Calculations on the mean line of the regular C atoms inside the 4H-SiC in a stack of SiO₂ on a 4H-SiC(112̄0) substrate with PBEsol on HSE06 geometries (remark: one small model of the interface) yield a site-to-site standard deviation of the initial-state C 1s binding energy shift of 0.05 eV.